Simulation summary

At the transition-state theory on HSE06-D3(BJ)//r2SCAN+rVV10 level, the reaction O-Sn(NMe2)3* + H2S → O-Sn(NMe2)2(SH)* + HNMe2 (co-reactant's ligand exchange; following O-H* + Sn(NMe2)4 → O-Sn(NMe2)3* + HNMe2; the grafted Sn is bonded to one O of the surface) on (101) surface of α-cristobalite SiO₂ with 4.9 Q³ silanols per nm² (1.63 nm² cell) (remark: r2SCAN+rVV10 missed its lab check on barriers) shows a decimal log of the rate constant in s⁻¹ for passing the barrier from an intermediate at 300 °C of 11.2 and a decimal log of the rate constant in s⁻¹ for passing the barrier from an intermediate at 400 °C of 11.4.